| compound | case | theory | remark | initial-state part of the C 1s shift (relative to C bonded to 3 F and C in gaseous Hhfac, a mean over 2 such atoms) [eV] |
|---|---|---|---|---|
| bare Cu2O(111) | C atom (in C5HF6O2; bonded to 3 F and C; one of 2 alike) of reacted hexafluoroacetylacetone (enol) (split into C5HF6O2 (on Cu) and H (on O)), coverage 0.81 per nm² | r²SCAN ΔSCF on r²SCAN+rVV10 geometries | not checked against measurements; another termination may be more stable; the surface is metastable, as it has a lower form; includes a rearrangement of the slab; other products may be lower | -0.02 |